## K2Ba2BiSb (space group P-4m2)
PBEsol results
average volume per atom: 45.9 Å^3/atom

## Mg2SiSe4 (space group I-42m)
HSE06 results
average volume per atom: 27.2 Å^3/atom

## CaAg2La (space group Immm)
AM05 results
average volume per atom: 24.8 Å^3/atom

## Hg2ZnSeTe2 (space group Imm2), under 6 GPa pressure
r2SCAN results
average volume per atom: 28.0 Å^3/atom